First-principles data

triclinic C2H12N2O7P2 (#2) | r2SCAN+rVV10 | average QTAIM atomic volume of C: 7.9 Å³ | average QTAIM atomic volume of H: 3.4 Å³ | average QTAIM atomic volume of P: 2.9 Å³ | average QTAIM atomic volume of O: 17.5 Å³ | average QTAIM atomic volume of N: 12.7 Å³
tetragonal CrZrSnO6 (#102) | r2SCAN+U | electric field gradient (EFG) Vzz at chromium nuclei: -9.09 ×10²¹ V/m² | Cr quadrupolar asymmetry parameter ηQ: 0.39 | unsigned quadrupole coupling constant (QCC) of Cr: 33.0 MHz | highest Cr NQR frequency: 16.9 MHz | electric field gradient (EFG) Vzz at zirconium nuclei: 8.19 ×10²¹ V/m² | Zr quadrupolar asymmetry parameter ηQ: 0.17